DFT results

## Na2CeMnSe4 in P2/m, monoclinic
DFT-r2SCAN results
electron effective mass: 25.00 m_e

## La2GeO2S3 in Pnma
DFT-r2SCAN results
energy above the hull (EAH): 0.0 meV atom⁻¹
cohesive energy (E_coh): 5.67 eV atom⁻¹
mass density: 5.03 g/cm3

## Au2Se in Pn-3m
r2SCAN+rVV10 results
C11: 69.7 GPa
C12: 68.0 GPa
C44: 1.0 GPa

## HgS in Pmmn
r2SCAN+rVV10 results
C44: 7.7 GPa
C55: 14.5 GPa
C66: 6.3 GPa

## Zn2PdF8 in C2/m, monoclinic
DFT-r2SCAN results
zinc 3d occupation number per atom: 9.9
occupied Zn 3d band centre relative to the VBM: -3.31 eV
palladium 4d occupation number per atom: 7.5
occupied Pd 4d band centre relative to the VBM: -3.41 eV
fluorine 2p occupation number per atom: 5.6
occupied F 2p band centre relative to the VBM: -2.81 eV

## Zr2RhZn16 in R3m, rhombohedral
DFT-r2SCAN results
bulk modulus K: 116 GPa

## PdPt5Zn6 in P2/m
DFT-r2SCAN results
mean net atomic charge of Pd from Bader analysis: -0.34 e
mean net atomic charge of Pt from Bader analysis: -0.70 e
mean net atomic charge of Zn from Bader analysis: 0.64 e

## MoCoGa in F-43m, cubic
DFT-HSE06 results
calculated minimum direct band gap: 0.30 eV
calculated band gap including spin-orbit coupling: 0.24 eV
calculated spin-orbit-corrected direct band-gap energy: 0.24 eV

## Ba2Ge2Se5 in Pnma, orthorhombic
r2SCAN+rVV10 results
energy offset between the first and second valence bands: 0.00 eV

## CsPbYBr6 in P312
r2SCAN+rVV10 results
me* in the ab plane: 2.2 m_e
conduction-band effective mass along c: 5.7 m_e

## Cs2AgU3S8 in Cm, monoclinic
r2SCAN+rVV10 results
plasma frequency ωp: 0.38 eV
rms band velocity at the Fermi level: 1.49 ×10⁵ m/s
bulk resistivity × electron mean free path: 558 ×10⁻¹⁶ Ω m²
lowest free-carrier plasma energy: 0.01 eV
maximum Drude plasma frequency: 0.63 eV
resistivity–mean free path product along the best axis: 208 ×10⁻¹⁶ Ω m²

## LiAcSi in P6_3/mmc, hexagonal
DFT-r2SCAN results
mean atomic volume: 26 A^3/atom